Simulation summary

According to r2SCAN ΔSCF on r2SCAN+rVV10 geometries, a C atom (in C6H17HfN2S; bonded to 3 H and N; one of 2 alike) of the adsorbed product of the step O-Hf(NEtMe)3* + H2S → O-Hf(NEtMe)2(SH)* + HNEtMe (earlier: Hf(NEtMe)4 binds at O-H and loses NEtMe as HNEtMe) on α-cristobalite SiO2(101) with 4.9 single silanols per nm² (coverage 0.61 per nm²) (remark: not checked against measurements; the product may have lower forms) has a core-level C 1s binding-energy shift relative to C bonded to 3 H and N in gaseous Hf(NEtMe)4, a mean over 4 such atoms of -0.19 eV, an initial-state C 1s binding energy shift vs. C bonded to 3 H and N in gas-phase Hf(NEtMe)4, mean of 4 such atoms of 0.19 eV and a ΔEFS for C 1s relative to C bonded to 3 H and N in gaseous Hf(NEtMe)4, mean of 4 such atoms of -0.38 eV.
According to r2SCAN ΔSCF on r2SCAN+rVV10 geometries, a C atom (in C8H19HfO3; bonded to O and 3 C; one of 2 alike) of the adsorbed product of the step O-Hf(OtBu)3* + H2O → O-Hf(OH)(OtBu)2* + tBuOH (earlier: Hf(OtBu)4 binds at O-H and loses OtBu as tBuOH) on hydroxylated (-111) face of monoclinic-phase HfO2 bearing 2.3 terminal and 2.3 bridging OH groups per square nanometer (0.76 nm⁻² coverage) (remark: not checked against measurements; the product may have lower forms) has a core-level C 1s binding-energy shift (relative to C bonded to O and 3 C in gaseous Hf(OtBu)4) of 0.18 eV, an initial-state part of the C 1s shift (relative to C bonded to O and 3 C in gaseous Hf(OtBu)4) of 0.88 eV and a final-state (screening) part of the C 1s shift (relative to C bonded to O and 3 C in gaseous Hf(OtBu)4) of -0.70 eV.